With r²SCAN+rVV10, we obtain for the reaction ZrCp(NMe2)3 → Zr(C5H5)(NMe2)2* + NMe2* (dissociative adsorption) on bare Ge(100), with buckled dimers (p(2×2)) (1.28 nm² surface cell) (remark: the saddle covers only a later part of the step) a R(Zr-Ge) in the transition-state geometry, new bond of 2.87 angstrom, a R(N-Ge) in the transition-state geometry, new bond of 1.94 angstrom, a TS bond length of the Zr–N bond that is cleaved of 3.07 angstrom and a lower bound on ν‡ (imaginary mode, absolute value) of 32 cm-1.